Computed values

With DFT (r2SCAN), we obtain for MgIr3B [R-3m] an Ir 5d electron count per atom (filled states) of 8.0, a band center ε_5d − E$_F$ of occupied Ir states of -3.18 eV, a B 2p electron count per atom (filled states) of 2.6 and a band center ε_2p − E$_F$ of occupied B states of -5.18 eV. Calculations on Na$_4$SnS$_4$ [P$\bar{4}$2$_1$c] with DFT (r2SCAN) yield a Sn 5s electron count per atom (filled states) of 1.1, a barycentre of the filled part of the Sn 5s band referenced to the valence band edge E$_v$ of -7.67 eV, a Sn 5p electron count per atom (filled states) of 2.0, a S 3p electron count per atom (filled states) of 5.0 and a barycentre of the filled part of the S 3p band referenced to the valence band edge E$_v$ of -1.32 eV. With r2SCAN+rVV10, we obtain for Cs$_3$PdBr$_5$ [P4/mbm] a Cs 5p electron count per atom (filled states) of 6.0, a barycentre of the filled part of the Cs 5p band referenced to the valence band edge E$_v$ of -6.92 eV, a Pd 4d electron count per atom (filled states) of 8.9, a barycentre of the filled part of the Pd 4d band referenced to the valence band edge E$_v$ of -1.49 eV, a Br 4p electron count per atom (filled states) of 5.6 and a barycentre of the filled part of the Br 4p band referenced to the valence band edge E$_v$ of -1.45 eV. With DFT (r2SCAN), we obtain for NbIr [Pmma] a Nb 4d electron count per atom (filled states) of 4.2, a band center ε_4d − E$_F$ of occupied Nb states of -2.69 eV, an Ir 5d electron count per atom (filled states) of 7.9 and a band center ε_5d − E$_F$ of occupied Ir states of -3.23 eV. Calculations on AmSb3O9 [Cmcm] with DFT (r2SCAN) yield an Am 6d electron count per atom (filled states) of 1.0, a barycentre of the filled part of the Am 6d band referenced to the valence band edge E$_v$ of -3.85 eV, an Am 5f electron count per atom (filled states) of 6.2, a barycentre of the filled part of the Am 5f band referenced to the valence band edge E$_v$ of -0.42 eV, a Sb 5s electron count per atom (filled states) of 0.7 and a barycentre of the filled part of the Sb 5s band referenced to the valence band edge E$_v$ of -9.14 eV. With DFT (r2SCAN), we obtain for CaMg3Ge2 [C2/m] a Ge 4s electron count per atom (filled states) of 1.7, a band center ε_4s − E$_F$ of occupied Ge states of -8.67 eV, a Ge 4p electron count per atom (filled states) of 4.2 and a band center ε_4p − E$_F$ of occupied Ge states of -2.62 eV. Calculations on RbCeZnTe$_3$ [Cmcm] with r2SCAN+rVV10 yield a Rb 4p electron count per atom (filled states) of 6.0, a barycentre of the filled part of the Rb 4p band referenced to the valence band edge E$_v$ of -11.65 eV, a Ce 5d electron count per atom (filled states) of 1.9, a Ce 4f electron count per atom (filled states) of 1.3, a barycentre of the filled part of the Ce 4f band referenced to the valence band edge E$_v$ of -0.18 eV and a Zn 3d electron count per atom (filled states) of 10. Calculations on TiNb$_6$In$_2$ [C2/m] with DFT (r2SCAN) yield a Ti 3d electron count per atom (filled states) of 2.7, a band center ε_3d − E$_F$ of occupied Ti states of -1.27 eV, a Nb 4d electron count per atom (filled states) of 4.3, a band center ε_4d − E$_F$ of occupied Nb states of -1.68 eV, an In 5s electron count per atom (filled states) of 1.0 and a band center ε_5s − E$_F$ of occupied In states of -6.38 eV. With DFT (r2SCAN), we obtain for ordered CaAu$_2$Sn$_{0.5}$Ge$_{1.5}$ [P$\bar{4}$m2] an Au 5d electron count per atom (filled states) of 9.6, a band center ε_5d − E$_F$ of occupied Au states of -5.16 eV, a Sn 5s electron count per atom (filled states) of 1.6, a band center ε_5s − E$_F$ of occupied Sn states of -7.39 eV, a Sn 5p electron count per atom (filled states) of 2.9 and a band center ε_5p − E$_F$ of occupied Sn states of -3.53 eV. With DFT (r2SCAN), we obtain for crocoite (PbCrO$_4$) an O 2p electron count per atom (filled states) of 4.7 and a barycentre of the filled part of the O 2p band referenced to the valence band edge E$_v$ of -2.49 eV. Calculations on NH$_4$MnPO$_4$·H$_2$O [Pnma] with r2SCAN+U+rVV10 yield a P 3p electron count per atom (filled states) of 1.1, a barycentre of the filled part of the P 3p band referenced to the valence band edge E$_v$ of -6.04 eV, an O 2p electron count per atom (filled states) of 5.1 and a barycentre of the filled part of the O 2p band referenced to the valence band edge E$_v$ of -4.18 eV. Calculations on BiPtTeO$_6$ [P$\bar{3}$1c] with DFT (r2SCAN) yield a Te 5s electron count per atom (filled states) of 1.0, a band center ε_5s − E$_F$ of occupied Te states of -11.27 eV, a Te 5p electron count per atom (filled states) of 1.4, a band center ε_5p − E$_F$ of occupied Te states of -8.03 eV, an O 2p electron count per atom (filled states) of 4.8 and a band center ε_2p − E$_F$ of occupied O states of -5.55 eV.